DFT results

MoTaN₂, (10-10) thin film, about 7 Å thick by GGA-PBEsol → density of states within about 0.2 eV of the Fermi energy 0.443 states/eV per atom
AgAl₃, (111) thin film, about 9 Å thick, with Sn for the outermost Ag by GGA-PBE (remark: doubtful) → density of states within about 0.2 eV of the Fermi energy 0.543 states/eV per atom
Li2TaNbO6 (R3), neutral O vacancy (site 2 of 2), 40-atom cell, from the pure elements by SevenNet-l3i5 (machine-learned potential) → E_f 5.25 eV
NiPtS₂ (No. 160), 2D slab, 2 layers by LDA (remark: doubtful) → vacuum work function 5.39 eV
B₉GeAl₂Sb₁₂ (No. 8), far pair by MACE-MPA-0 (machine-learned potential) → defect–defect interaction energy (negative if attractive) -0.117 eV
(11-20) HgCdS₂ surface (No. 156), 4.2 Å film by HSE06@PBE → calculated band gap 2.74 eV
TiZrHfN₃ (No. 44), neutral Zr-site vacancy, 30-atom cell by SCAN → density of states within about 0.4 eV of the Fermi energy 0.297 states/eV per atom
(100) alpha-potassium hydrogen difluoride surface, 11.2 Å film by r²SCAN → z_max − z_min of the slab's atomic positions 9.889 Å, shortest interatomic distance d_min 1.065 Å